Calculated properties

* gaseous SiH2(CF3), name: dihydrido(trifluoromethyl)silicon: B2GP-PLYP-D3(BJ)//ωB97X-D3(BJ) (remark: not checked against measurements) vertical ionisation energy (VIE) 9.49 eV, adiabatic ionisation energy to the rearranged cation 6.63 eV, EA_v 1.47 eV, vertical electron detachment energy of the anion 2.74 eV
* Al (Fm-3m), Al-site Zn impurity at the edge dislocation (b = 1/2⟨110⟩), Burgers vector b = 1/2⟨110⟩, ξ = ⟨112⟩, glide on (111), linear defect density of 1 per 9.8 Å: DFT-PBEsol (remark: the same calculation in r2SCAN missed its lab check) dislocation binding energy E_b (E_b > 0 means attraction) 0.09 eV
* a free-standing (110) film of 6 cation layers cut from tetragonal (P42/nmc) HfO2, indexed on a 3.6 × 3.6 × 5.2 Å cell, at +1.5% biaxial strain, bare, held to its symmetry: r2SCAN+rVV10 (remark: not checked against measurements; keeps its phase only while its symmetry is held) average cation Bader charge in cation layer 1 from the surface (averaged over both surfaces) 2.60 e, average cation Bader charge in cation layer 2 from the surface (averaged over both surfaces) 2.67 e, average cation Bader charge in cation layer 3 from the surface (averaged over both surfaces) 2.66 e
* reaction Rh(acac)(CO)* → Rh(acac)* + CO* on Rh(211), acac: acetylacetonate: RPBE//rev-vdW-DF2 energy barrier for the surface reaction from the adsorbed initial state 0.51 eV
* TiSi (Pnma), randomly placed Ti atoms on Si sites, 12.0 per 100 lattice sites, or 24% of the Si sites: DFT-PBEsol (remark: run without spin, though such a defect may be magnetic; the lattice partly rebuilt itself on relaxing; a cell changed shape, which a film might not allow) N(E_F) 0.81 states/(eV atom)
* transition-state structure for the Si(OCH3)2(CH2CH2CH3)(OSiF(OSiH3)2) + CH3OH channel of the gas-phase Si(OCH3)3(CH2CH2CH3) + SiF(OH)(OSiH3)2 reaction, singlet path; second reactant: a molecular model of a silanol beside a fluoride; surface modeled: silica: ωB97X-D3(BJ) interatomic distance R(H-O) of the incipient bond 1.13 angstrom, BO_Mayer(H–O) of the forming bond 0.55
* regular Si-Si bond near the SiO2/Si(001) interface, 0.2 Å into the amorphous SiO2 from interface 2, total charge 0, reaction: Si-Si + H2O → Si-OH + H-Si: DFT-HSE06 (remark: one path at one site in one model; the bonds that change differ from those named; an end point may not be fully relaxed; not checked against measurements) forward activation energy 2.37 eV, E_TS − E_FS 1.94 eV, energy of reaction (final minus initial state) 0.44 eV
* C dangling bond back-bonded to three Si atoms near the interface of SiO2 on the polar faces of 4H-SiC (model 3), d = 1.0 Å into 4H-SiC, interface 2: SiO2/C-face 4H-SiC(000-1): DFT-r2SCAN (remark: one site in one model; shallow levels aren't counted) stable charge state in the p-type limit (E_F at the top of the 4H-SiC valence band) 0.00 e, equilibrium charge state at E_F = E_C in 4H-SiC -1 e
* amorphous Ga2O3, O atom (bonded to 3 Ga; 3.06 Å from the defect) (the higher in coupling of 2 such) at an O vacancy (charge 0; the missing O was bonded to 3 Ga; nearest metals Ga at 1.6 Å, Ga at 1.6 Å, Ga at 1.9 Å, Ga at 3.4 Å and Ga at 3.5 Å): LAK on r2SCAN geometries (remark: such values missed their lab check; a learned potential made the glass) ¹⁷O C_Q 4.67 MHz
* bare (-111) surface of monoclinic ZrO2, surface Zr atom (bonded to 6 O, and to C of the adsorbate; 1.5 Å below the adsorbate-free surface's top heavy atom) beside intact adsorbed HfCp(NMe2)3, adsorbed at a surface density of 0.75 × 10¹⁴ per cm²: PBEsol ΔSCF on r2SCAN+rVV10 geometries (remark: its lab check passed, but had no case like this; less sure for a transition metal in a compound) Zr 3d5/2 BE shift from the substrate signal -0.05 eV
* rutile MgF2 (P42/mnm), Ta dopant on a Mg site: DFT-HSE06 minimum Ta–F interatomic distance in charge state 0 2.13 angstrom, displacement of Ta from the lattice site in charge state 0 0.01 angstrom
* MgO (Fm-3m), [110] tensile deformation with full transverse and shear relaxation: DFT-PBEsol (remark: past the first instability in r2SCAN) tensile stress (true) at 32.5% extension 32.0 GPa, tensile stress (true) at 35% extension 31.5 GPa
* bare Ru(0001), surface Ru atom (bonded to 9 Ru, and to 2 C and Ru of the adsorbate; 0.2 Å above the adsorbate-free surface's top heavy atom; one of 2 alike) beside intact adsorbed tricarbonyl(1,3-cyclohexadiene)ruthenium, coverage 0.99 per nm²: PBEsol ΔSCF on r2SCAN+rVV10 geometries (remark: its lab check passed, but had no case like this; at best metastable, as a reacted form is lower) Ru 3d5/2 core-level binding energy relative to E_F (calibrated against one experimental peak) 279.72 eV, Ru 3d5/2 BE shift from the substrate signal -0.27 eV
* K2Au3 (Immm), r2SCAN structure, axes a < b < c: r2SCAN + SOC + Boltzmann transport with a constant mean free path (remark: not checked against measurements) orbital contribution to the transverse MR ratio (3-axis avg., B·λ = 100 T·nm) 0.97 %, orbital contribution to the transverse MR ratio (3-axis avg., B·λ = 1000 T·nm) 26 %, longitudinal orbital MR ratio [ρ(B) − ρ(0)]/ρ(0) at Bℓ = 100 T nm, three-axis mean 0.36 %, longitudinal orbital MR ratio [ρ(B) − ρ(0)]/ρ(0) at Bℓ = 1000 T nm, three-axis mean 8.2 %
* the gas-phase dissociative ionization e⁻ + CF3Cl → CF3 + Cl⁺ + 2 e⁻: CCSD(T)//ωB97X-D3(BJ) thermodynamic threshold (T = 0 K) 16.58 eV
* gas-phase reaction RhO2 → Rh + O2: transition-state theory on ωB97M(2)//PBE0-D3(BJ) with Lindemann falloff (remark: the same calculation in ωB97M-V missed its lab check on main-group rates; the saddle lies below the separated products; far from the other functionals; spin-orbit coupling is treated only roughly; a ground state's spin is unsure) log10 of the rate coefficient in s⁻¹ at 300 °C with N2 as bath gas at 100 Pa -26.5